According to HSE06, germanium(II) oxide (space group Pmn2₁) has a calculated smallest direct gap of 2.548 eV. According to PET-OMat-S (machine-learned potential), the Na₂Tl₃Br₅(110) surface (space group C2/m) (8.4 Å film) has a surface energy of 0.2 J/m². According to PBEsol, the (100) surface of LuCo2Ge2 (space group I4/mmm) (3.9 Å film) has a density of states within about 0.2 eV of the Fermi level of 0.995 states/eV per atom. According to SCAN+rVV10, Ge substituting for Te in PtTe2 (space group P-3m1) (1 in 18) has a density of states within about 0.4 eV of the Fermi level of 0.345 states/eV per atom.